Calculated properties

We ran DFT-PBEsol on a (1 1 0) slab of AgAl₃Y₄ in No. 123 (12.6 Å thick) and found that its electron work function is 3.5 eV.
When a (0 0 1) slab of Ca₄Mg in No. 114 (11.5 Å thick) is calculated with HISS (remark: doubtful: the k-mesh, or the interpolation on it, may be too coarse), the electron work function is 2.8 eV.
When a (001) thin film of Ga₅Ir₆Ni (~13 Å thick ({110} of the parent cubic lattice), outermost Ga replaced by Al) is calculated with DFT (LDA) (remark: doubtful), the electron work function is 5.3 eV.
When a (1 1 0) slab of RuSc₂Zn₂ in No. 139 (9.1 Å thick) is calculated with hybrid DFT (HSE06), the electron work function is 4.0 eV.
We ran DFT-PBEsol on a (101̄0) slab of HfPdSi in No. 189 (7.6 Å thick) and found that its electron work function is 4.2 eV.
We ran optB86b-vdW on the (010) surface of LaYIrGa in Amm2 (10.4 Å film) and found that its electron work function is 3.2 eV.
When a (0 0 1) slab of Mo₈NbTa₂ in No. 12 (13.7 Å thick) is calculated with hybrid DFT (HSE06), the electron work function is 3.7 eV.
We ran DFT-PBEsol on a (1 0 0) slab of Pt₅Sn in No. 12 (8.3 Å thick) and found that its electron work function is 5.2 eV.